DFT results

* La8InAl7O24 (Pm-3m): r²SCAN minimum aluminum–oxygen bond distance d_min 1.79 Å, minimum indium–oxygen bond distance d_min 2.04 Å, minimum lanthanum–oxygen bond distance d_min 2.68 Å
* NaBi6O4(AsO4)4 (P-1): r²SCAN minimum arsenic–oxygen bond distance d_min 1.68 Å, minimum bismuth–oxygen bond distance d_min 2.09 Å, minimum sodium–oxygen bond distance d_min 2.34 Å
* LaYCo (Cm): r²SCAN minimum lanthanum–cobalt bond distance d_min 2.65 Å, minimum yttrium–cobalt bond distance d_min 2.84 Å
* La2Pd4ZnGe3 (P-4m2): r²SCAN minimum palladium–germanium bond distance d_min 2.49 Å, minimum palladium–zinc bond distance d_min 2.53 Å, minimum lanthanum–germanium bond distance d_min 3.33 Å